Simulation summary

| Formula | Symmetry | Functional | Shear modulus (Hill average) [GPa] | Young's modulus (Hill average) [GPa] | Poisson's ratio (Hill average) | Longitudinal speed of sound in a polycrystal [km/s] | Transverse speed of sound in a polycrystal [km/s] |
|---|---|---|---|---|---|---|---|
| Cu2N2C2SO | Pm, No. 6 | rVV10 | 5.24 | 14.14 | 0.349 | 2.776 | 1.337 |